Crystal	Space group	Method	Remark	Most imaginary phonon frequency [cm-1]	Highest phonon frequency [cm-1]	Highest longitudinal phonon frequency at gamma [cm-1]
Y2O2Te	I4/mmm	r²SCAN	has imaginary modes	-37	594	566